Task: estimate the optB88-vdW on rev-vdW-DF2 geometries result for an ordered monolayer of the silanetriol C11H27NO3Si (O-H* + R-Si(OH)3 → O-Si(OH)2R* + H2O, R = 11-aminoundecyl) on hydroxylated α-Al2O3(0001) slab with 15.3 bridging OH per nm² of surface (remark: not checked against measurements; the silanes aren't cross-linked; a small difference, which magnifies errors).
Answer: ΔE per added molecule (3.41 → 5.11 molecules/nm², ΔE < 0 favorable) -0.5 eV